Computed values

Ta3O6N(010) surface (Cm) by r2SCAN => surface formation energy 1.11 J/m²